Calculations on beryllium at the aluminum position in α-aluminum(III) oxide (charge +2, spin 3/2, about C3 symmetry, nucleus: O with 3 Al at 1.89 to 2.00 Å, with the most spin, mean of 3 alike) with PBEsol on HSE06 geometries yield an isotropic ¹⁷O hyperfine coupling a of -8.88 MHz, an axial ¹⁷O hyperfine coupling b (A∥ = a + 2b) of -28.0 MHz, a quadrupole coupling eQVzz/h of ¹⁷O of -7.57 MHz and a net spin on the atom (in its Voronoi cell) of 0.598 electrons. Calculations on F on O's site next to In on Hf's site in monoclinic HfO2 (P21/c) (charge -1, spin 1/2, on the O site with 3 Hf at a mean 2.08 Å, about C1 symmetry, nucleus: O with 2 Hf at 2.01 to 2.02 Å and 1 In at 2.29 Å, 2.29 Å from the atom with the most spin) with DD-PBE0 on HSE06 geometries (remark: this charge is never the stable one) yield an isotropic ¹⁷O hyperfine coupling a of -41.4 MHz, an axial ¹⁷O hyperfine coupling b (A∥ = a + 2b) of -4.95 MHz, a quadrupole coupling eQVzz/h of ¹⁷O of 0.96 MHz and a net spin on the atom (in its Voronoi cell) of 0.041 electrons. With HSE06, we obtain for gallium at the zirconium position in monoclinic zirconium(IV) oxide (P2_1/c) (charge +2, spin 3/2, about C1 symmetry, nucleus: O with 3 Zr at 2.18 to 2.24 Å, 2.62 Å from the atom with the most spin) (remark: a lower, rearranged state exists) an isotropic ¹⁷O hyperfine coupling a of -16.0 MHz, an axial ¹⁷O hyperfine coupling b (A∥ = a + 2b) of -40.6 MHz, a quadrupole coupling eQVzz/h of ¹⁷O of -13.5 MHz, a field-gradient asymmetry η of 0.03, a net spin on the atom (in its Voronoi cell) of 0.800 electrons and a net s spin on the atom (in its PAW sphere) of 0.012 electrons.